DFT results

We ran PBE0-D3(BJ)//ωB97X-D3(BJ) on the gas-phase dissociative electron attachment e⁻ + HfMeCl2 → HfMeCl⁻ + Cl (remark: not checked against measurements) and found that its thermodynamic threshold energy at 0 K is 4.52 eV. When the gas-phase dissociative ionization e⁻ + HfCl2(NMe2) → HfCl(NMe2)⁺ + Cl + 2 e⁻ is calculated with ωB97M-V//ωB97X-D3(BJ) (remark: not checked against measurements), the thermodynamic threshold energy at 0 K is 11.81 eV. We ran r2SCAN-D4//ωB97X-D3(BJ) on the gas-phase dissociative ionization e⁻ + tBu-amd → CH3C(N)NC(CH3)3 + tBu⁺ + 2 e⁻ (parent molecule: the neutral radical of the N,N'-di-tert-butylacetamidinato ligand) (remark: not checked against measurements) and found that its thermodynamic threshold energy at 0 K is 9.24 eV. When the electron-impact fragmentation of CBr2I gas into the cation CBrI⁺ and the atomic anion Br⁻ is calculated with ωB97M-V//ωB97X-D3(BJ) (remark: not checked against measurements), the thermodynamic threshold energy at 0 K is 7.59 eV. When electron-attachment-induced OH loss from gas-phase Ir(OH)3 giving Ir(OH)2⁻ is calculated with ωB97M-V//ωB97X-D3(BJ) (remark: not checked against measurements), the thermodynamic threshold energy at 0 K is 1.27 eV. We ran B2GP-PLYP-D3(BJ)//ωB97X-D3(BJ) on the gas-phase dissociative electron attachment e⁻ + Ph → C6H4⁻ (SMILES c1ccccc#1) + H (parent molecule: phenyl radical) (remark: not checked against measurements) and found that its thermodynamic threshold energy at 0 K is 2.84 eV. When the gas-phase dissociative electron attachment e⁻ + SnCl3(StBu) → SnCl3⁻ + StBu is calculated with B2GP-PLYP-D3(BJ)//ωB97X-D3(BJ) (remark: not checked against measurements), the thermodynamic threshold energy at 0 K is -1.25 eV. We ran ωB97M-V//ωB97X-D3(BJ) on the gas-phase dissociative ionization e⁻ + GaF3(NCMe) → GaF2(NCMe) + F⁺ + 2 e⁻ (NCMe: acetonitrile) (remark: not checked against measurements) and found that its thermodynamic threshold energy at 0 K is 23.02 eV. We ran r2SCAN-D4//ωB97X-D3(BJ) on the gas-phase ion-pair formation e⁻ + HfCl3(NEtMe) → HfCl3⁻ + NEtMe⁺ (rearranged) + e⁻ (remark: not checked against measurements) and found that its thermodynamic threshold energy at 0 K is 8.29 eV. When the gas-phase dissociative electron attachment e⁻ + GaH(OEt) → GaH⁻ + OEt is calculated with r2SCAN-D4//ωB97X-D3(BJ) (remark: not checked against measurements; a structure keeps a stray imaginary mode), the thermodynamic threshold energy at 0 K is 2.08 eV. We ran B2GP-PLYP-D3(BJ)//ωB97X-D3(BJ) on the AlH3⁻/AlH3(py) DEA channel (gas phase, intact pyridine as the neutral fragment) (py: pyridine) (remark: not checked against measurements) and found that its thermodynamic threshold energy at 0 K is 0.99 eV. When the gas-phase dissociative ionization e⁻ + V(O)Me2 → VMe2⁺ (rearranged) + O + 2 e⁻ is calculated with ωB97M-V//ωB97X-D3(BJ) (remark: not checked against measurements; unsure, as CCSD(T) disagrees), the thermodynamic threshold energy at 0 K is 12.68 eV. We ran PBE0-D3(BJ)//ωB97X-D3(BJ) on the electron-impact fragmentation of NiClBr gas into the cation NiBr⁺ and the atomic anion Cl⁻ (remark: not checked against measurements; a ground state's spin is unsure) and found that its thermodynamic threshold energy at 0 K is 9.12 eV. We ran r2SCAN-D4//ωB97X-D3(BJ) on the gas-phase dissociative electron attachment e⁻ + VO(OMe) → V(OMe) + O⁻ (remark: not checked against measurements) and found that its thermodynamic threshold energy at 0 K is 4.94 eV. When the gas-phase dissociative electron attachment e⁻ + Sn(CH2SiMe3)Cl3 → Sn(CH2SiMe3)Cl2⁻ + Cl is calculated with ωB97M-V//ωB97X-D3(BJ) (remark: not checked against measurements), the thermodynamic threshold energy at 0 K is 0.59 eV. When the gas-phase ion-pair formation e⁻ + ZrMe → Zr⁺ + CH3⁻ + e⁻ is calculated with r2SCAN-D4//ωB97X-D3(BJ) (remark: not checked against measurements; a ground state's spin is unsure; an atom's spin-orbit lowering may be too small), the thermodynamic threshold energy at 0 K is 9.14 eV. We ran PBE0-D3(BJ)//ωB97X-D3(BJ) on the dissociative attachment process e + RuOBr2 → Br⁻ + RuOBr in the gas phase (remark: not checked against measurements; a ground state's spin is unsure) and found that its thermodynamic threshold energy at 0 K is -0.30 eV. We ran r2SCAN-D4//ωB97X-D3(BJ) on the dissociative attachment process e + AlF2I → F⁻ + AlFI in the gas phase (remark: not checked against measurements) and found that its thermodynamic threshold energy at 0 K is 3.12 eV. When the gas-phase dissociative electron attachment e⁻ + i-C4H10 → iBu + H⁻ (parent molecule: isobutane) is calculated with B2GP-PLYP-D3(BJ)//ωB97X-D3(BJ) (remark: not checked against measurements), the thermodynamic threshold energy at 0 K is 3.72 eV. We ran r2SCAN-D4//ωB97X-D3(BJ) on e + SbHCl → Cl + SbH+ + 2e (dissociative ionization, gas phase) (remark: not checked against measurements) and found that its thermodynamic threshold energy at 0 K is 12.02 eV. When the electron-impact fragmentation of SiHF gas into the cation SiF⁺ and the atomic anion H⁻ is calculated with CCSD(T)//ωB97X-D3(BJ) (remark: not checked against measurements), the thermodynamic threshold energy at 0 K is 9.80 eV. When the gas-phase dissociative electron attachment e⁻ + ZnMe(OPh) → ZnMe⁻ + OPh is calculated with B2GP-PLYP-D3(BJ)//ωB97X-D3(BJ) (remark: not checked against measurements; spin-contaminated), the thermodynamic threshold energy at 0 K is 2.62 eV. We ran r2SCAN-D4//ωB97X-D3(BJ) on the gas-phase dissociative electron attachment e⁻ + InMe2(OMe) → InMe(OMe)⁻ + CH3 (remark: not checked against measurements) and found that its thermodynamic threshold energy at 0 K is 0.71 eV. We ran PBE0-D3(BJ)//ωB97X-D3(BJ) on the gas-phase dissociative electron attachment e⁻ + ZrCl4(OMe2) → ZrCl3(OMe2) + Cl⁻ (remark: not checked against measurements) and found that its thermodynamic threshold energy at 0 K is 1.15 eV.